Calculated properties

Task: estimate the PBE linear response, Monte Carlo result for C15 ScFe2 (transition: Curie).
Answer: Curie temperature by linear response 686 K
Experimentally, ScFe2 (C14 MgZn2 type, P63/mmc) has a Curie temperature of 545 K (polycrystal, Faraday magnetization).

Q: What does PBE+U linear response, Monte Carlo give for V3O5 (trivanadium pentoxide) in P-1 (transition: Curie)?
A: The Curie temperature by linear response is 145 K.

Task: estimate the PBE linear response, Monte Carlo result for VMnNi2Sb2 in P-4m2 (transition: Curie).
Answer: Curie temperature by linear response 627 K

Q: What does r2SCAN linear response, Monte Carlo give for FeOsO4 in P2/c (transition: Curie)?
A: The Curie temperature by linear response is 939 K.

Q: What does PBE linear response, Monte Carlo give for Lu6VSb2 in P-62m (transition: Curie)?
A: The Curie temperature by linear response is 158 K.

Task: estimate the r2SCAN linear response, Monte Carlo result for BaFe2O4 (barium monoferrite) in I-4 (transition: Curie).
Answer: Curie temperature by linear response 996 K

Q: What does PBE linear response, Monte Carlo give for L21 Co2HfSi (transition: Curie)?
A: The Curie temperature by linear response is 522 K.

Q: What does PBE linear response, Monte Carlo give for Fe2CoRh in Fm-3m (transition: Curie)?
A: The Curie temperature by linear response is 1323 K.

Q: What does r2SCAN linear response, Monte Carlo give for Li3Fe5S8 in P-4 (transition: Curie)?
A: The Curie temperature by linear response is 784 K.

Task: estimate the r2SCAN linear response, Monte Carlo result for LaCu3Ni4O12 in Im-3 (transition: Curie).
Answer: Curie temperature by linear response 424 K

Task: estimate the r2SCAN linear response, Monte Carlo result for Fe5O8 in R-3m (transition: Curie).
Answer: Curie temperature by linear response 1112 K

Task: estimate the r2SCAN linear response, Monte Carlo result for CuCr5S8 in I-4m2.
Answer: Curie temperature by linear response 516 K